Calculated properties

We ran DFT-PBEsol on the band of the Si-H stretch of SiH bonded to three Si (2 modes per cell) at the reacting site before the step BH3(g) → BH2* + H* (at two bonded surface atoms (bare Si and bare Si)) on otherwise H-saturated Si(110) surface (1.3 nm² surface cell) (remark: not checked against measurements) and found that its I_IR per cell (E ⊥ surface) is 16 km/mol.
We ran RPBE//rev-vdW-DF2 on the reaction MoCp2* → Mo(cyclo[CCHCHCHCH])(Cp)* + H* on Mo(321) and found that its activation energy from the adsorbed reactant is 0.53 eV.
We ran optB88-vdW//rev-vdW-DF2 on the reaction RuO(cymene)* → RuO* + cymene* on Ru(10-15) (cymene: p-cymene) (remark: this method puts whole depositions too far uphill; a bond is so stretched that an adsorbate may be little more than its pieces) and found that its reaction energy with each species adsorbed separately is -0.41 eV.
When the reaction RuCp2 → C10H9Ru* + H* (by C-H scission; RuCp2 = bis(cyclopentadienyl)ruthenium) on bare Cu(111) slab (surface cell area 0.88 nm²) is calculated with RPBE//r2SCAN+rVV10 (remark: not checked against measurements), the reaction energy with the products still adsorbed and the surface annealed, referenced to the separated reactants is 1.32 eV.
We ran rev-vdW-DF2 on a SiCl2 surface species on ScSi(010) with Sc and Si in the topmost layer (axis lengths c < a < b) (remark: this method missed its lab check) and found that its surface binding energy of the adsorbate, E_b (negative if bound) is -3.24 eV and its formation energy referenced to gas-phase HCl, SiH4 and H2 is -3.43 eV.
We ran PBE0-D3(BJ)//ωB97X-D3(BJ) on the ligand redistribution TiF4(g) + SiCl4(g) → TiClF3(g) + SiCl3F(g) (remark: not checked against measurements) and found that its enthalpy barrier at 298 K with respect to the free reactants on the singlet potential energy surface is 78.5 kJ mol⁻¹.
We ran transition-state theory on optB88-vdW//r2SCAN+rVV10 on the reaction O-H* + Ge2H6 → O-GeH2(GeH3)* + H2 on a-SiO2 with a surface OH coverage of 4.1 per nm² (1.45 nm² supercell, gas pressure 10 Pa) (remark: r2SCAN+rVV10 missed its lab check on sticking probabilities; one patch of a glass that a learned potential made; the slab has a lower form) and found that its Arrhenius activation energy of the surface reaction starting from the adsorbed state at 250 °C is 1.61 eV, its log10(k/s⁻¹) from the adsorbed state at 250 °C is -3.8, its log10 k_r (reverse reaction, k_r in s⁻¹) at 250 °C is -5.4 and its log10 of the fraction of impinging molecules that react at 250 °C is -13.6.
When a Ga atom (with a share of the trapped electrons; neighbours O at 1.84, 1.86 and 1.92 Å; nearest metal In at 2.59 Å; 2.91 Å from the defect) at an O vacancy holding one H (charge -1; as H on metal; the missing O was bonded to 3 Ga; nearest metals Ga at 1.8 Å, Ga at 2.0 Å, Ga at 2.3 Å, In at 2.8 Å and Ga at 2.9 Å) in amorphous multicomponent oxide with In, Ga and Zn cations in a mole ratio of 1:4:1 is calculated with DFT-r2SCAN (remark: such values missed their lab check; a learned potential made the glass; metals trap two of the electrons, and in HSE06 such forms are almost never as stable as charge +1; includes a lasting rearrangement of the glass), the C_Q(⁷¹Ga) is -13.3 MHz and the EFG asymmetry parameter η is 0.44.
We ran transition-state theory on RPBE//r2SCAN+rVV10 on the etch step (*NH)(*O)SiF2 + HF(g) + H2O(g) → (*O)SiF3···*NH2 + H2O(g) (HF adding across the Si-N back bond, with H2O as the proton's relay; once the site has reacted with 1 HF) on amorphous Si2N2O with 1.7 NH2, 3.4 OH and 3.4 NH per nm² (at the Si that starts bonded to F at 1.58, F at 1.60, O at 1.62 and N at 1.68 Å, 1.18 nm² cell) (remark: r2SCAN+rVV10 missed its lab check on barriers; a lower path may exist; its edge-sharing tetrahedra may be unusually reactive; one patch of a glass that a learned potential made; one site of one small amorphous model; the surface is metastable, as it has a lower form) and found that its decadic logarithm of the barrier-crossing rate constant in s⁻¹ from the adsorbed state at 25 °C is -12.7, its decadic logarithm of the barrier-crossing rate constant in s⁻¹ from the adsorbed state at 250 °C is -2.3 and its decadic logarithm of the barrier-crossing rate constant in s⁻¹ from the adsorbed state at 600 °C is 3.2.
When one CH4 molecule in amorphous SiBCN containing 8 atomic percent hydrogen (modeled as Si28B24N54C8H10) is calculated with PBE0-D3(BJ) on r2SCAN+rVV10 geometries (remark: not checked against measurements; the glass is a bond-switching model; for the intact gas, which may also react with the glass; in some cells counted from a lower form of the glass), the median diffusion barrier over 5 cells (highest point on the lowest-barrier path through the glass, relative to the lowest-energy site) is 2.12 eV.
We ran PBE0-D3(BJ)//ωB97X-D3(BJ) on the gas-phase dissociative electron attachment e⁻ + AlCl2(Me-amd) → AlCl2 + Me-amd⁻ (Me-amd: N,N'-dimethylacetamidinato) (remark: not checked against measurements) and found that its 0 K thermochemical threshold energy is 3.58 eV.
We ran DFT-HSE06 on a silicon–nitrogen defect pair (Si_C–N_C) in diamond (carbon) (most favourable atomic arrangement for each defect charge) and found that its relaxation volume ΔV_rel of the 0 charge state is 10.1 Å³, its lowest (most negative or least positive) strain derivative of the formation energy among defect orientations, (001) biaxial tension, q = 0 is -565 meV/%, its maximum dE_f/dε over defect orientations for biaxial tensile strain in the (001) plane, charge state 0 is -436 meV/%, its strain derivative of the defect formation energy for uniaxial stress along [110] (tensile strain positive), charge state 0, minimum over defect orientations is -368 meV/% and its dE_f/dε for uniaxial stress ∥ [110] (ε > 0 in tension, q = 0, max. over orientations) is -189 meV/%.
We ran LAK ΔSCF on r2SCAN geometries on a Ga atom (with a share of the trapped electrons; neighbours O at 1.87, 1.91, 2.09 and 2.10 Å; nearest metal Zn at 2.50 Å; 1.81 Å from the defect) at an O vacancy (charge 0; the missing O was bonded to 1 Ga and 3 Zn; nearest metals Zn at 1.7 Å, Ga at 1.8 Å, Zn at 2.2 Å, Zn at 3.3 Å and Zn at 3.5 Å) in underdense amorphous InGaZnO4 of density 5.53 g/cm³ (remark: not checked against measurements; a learned potential made the glass) and found that its XPS chemical shift ΔE_b of the Ga 2p level relative to its mean in the defect-free film is -0.71 eV.
We ran r2SCAN+rVV10 on an isolated slab with 2 metal-atom layers built from bulk P21/c Hf0.5Zr0.5O2 in the (001) orientation (alternating Hf/Zr layers, coverage of 2 H2O per 27 Å² surface cell on each side) (remark: the same calculation in HSE06 missed its lab check; sensitive to the arrangement of H; the k-mesh can miss a band edge) and found that its IP (bulk VBM, higher-vacuum-level side) is 6.44 eV and its ionisation energy from the bulk band edge (face with the lower vacuum level) is 6.20 eV.
We ran r2SCAN+rVV10//rev-vdW-DF2 on cyclo[CH(O)CH2CH2CHCHCH2CH2CH]* + O* → cyclo[CCH(O)CH2CH2CHCHCH2CH2]* + OH* on Ir(111) (remark: not checked against measurements) and found that its reaction energy with each species adsorbed separately is -0.35 eV.
When the reactant complex of the gas-phase oxidative addition Ru(C2H5)Cp(CO) + SiH2Cl2 → Ru(SiH2Cl)(C2H5)CpCl(CO) (singlet state) is calculated with r2SCAN-D4//ωB97X-D3(BJ) (remark: not checked against measurements), the H_rel (298 K, separated reactants as zero) is -121.3 kJ mol⁻¹.
When a surface Ni atom (bonded to 6 Al and 4 Ni, and to S of the adsorbate; 0.1 Å above the adsorbate-free surface's top heavy atom) beside intact adsorbed BuSH on clean NiAl(110) surface (adsorbed at an areal density of 1.08/nm²) is calculated with r2SCAN ΔSCF on r2SCAN+rVV10 geometries (remark: its lab check passed, but had no case like this), the Ni 2p3/2 XPS peak position on a Fermi-referenced binding-energy scale calibrated with one measured line is 852.80 eV, the Ni 2p3/2 CLS relative to the substrate component is -0.07 eV, the initial-state Ni 2p3/2 chemical shift referenced to the substrate signal is 0.07 eV and the relaxation contribution to the Ni 2p3/2 chemical shift with respect to the substrate peak is -0.14 eV.
When the gas-phase ion-pair formation e⁻ + C5Me5 → C9H12⁺ (SMILES CC1=C(C)C(C)=C(C)[C]1) + CH3⁻ + e⁻ (parent molecule: pentamethylcyclopentadienyl radical) is calculated with PBE0-D3(BJ)//ωB97X-D3(BJ) (remark: not checked against measurements; a ground state's spin is unsure), the 0 K thermochemical threshold energy is 11.57 eV.
We ran DFT-r2SCAN on V_O with added F near the a-HfO2/a-InGaZn4O7 interface (a-HfO2 side of interface 1, d = 5.4 Å) (remark: one site in one model; shallow levels aren't counted) and found that its charge state stable throughout the band gap of amorphous InGaZn4O7 is 1 e.
When e + AlHFCl → H + AlFCl+ + 2e (dissociative ionization, gas phase) is calculated with ωB97M-V//ωB97X-D3(BJ) (remark: not checked against measurements), the 0 K thermochemical threshold energy is 11.77 eV.
When V_O near the a-Al2O3/a-InGaZnO4 interface (layer: amorphous InGaZnO4, distance from interface 2: 5.1 Å, bonded atoms: 2 In + 2 Zn) is calculated with DFT-HSE06 (remark: one site in one model), the net spin moment, q = +2 is 0.00 Bohr magnetons and the d_min(Zn-In) across the vacancy, q = +2 is 3.54 Å.
When anatase TiO2 with 1 La for Ti and 1 Ta for Ti in 8 formula units (lowest arrangement found, stress-free, space group P1, the ideal anatase cell's axes a ≤ b, single domain at 0 K and fixed strain) is calculated with DFT (LDA) (remark: the same calculation in r2SCAN+rVV10 missed its lab check; the cell is polar, so this may be a frozen ferroelectric's response), the a-axis relative permittivity between −1 and +1 MV/cm is 40.8, the a-axis polarisation induced by a field of 1 MV/cm in the less polarisable sense is 3.41 μC cm⁻², the dielectric energy density under 1 MV/cm applied in the less polarizable sense along a is 1.68 J/cm³, the polarization change ΔP along a under 1 MV/cm applied in the dielectrically softer sense is 3.63 μC cm⁻² and the stored energy density at 1 MV/cm along a (softer field polarity) is 1.83 J/cm³.
When Li2PtGa (F-43m) (cell and coordinates from the r²SCAN meta-GGA) is calculated with DFT-PBEsol, the specific Sharvin conductance, (001) plane is 0.903 ×10¹⁵ S/m², the specific Sharvin conductance, (110) plane is 0.856 ×10¹⁵ S/m² and the specific Sharvin conductance, (111) plane is 0.850 ×10¹⁵ S/m².
We ran r2SCAN + harmonic transition-state theory on a near-interface N dangling bond back-bonded to three Ga for Si3N4 on polar GaN faces (0.9 Å into the GaN from interface 2, the N face, (000-1), of GaN against Si3N4, total charge 0, reaction: N-H → bare N + H on a nearby anion) (remark: one path at one site in one model; only H's modes are counted; no tunnelling; not checked against measurements) and found that its deuterium kinetic isotope effect (k_H/k_D) on the forward rate constant at 125 °C is 3.8, its deuterium kinetic isotope effect (k_H/k_D) on the forward rate constant at 400 °C is 2.3, its k_H/k_D for the reverse reaction at 125 °C is 3.5 and its k_H/k_D for the reverse reaction at 400 °C is 2.2.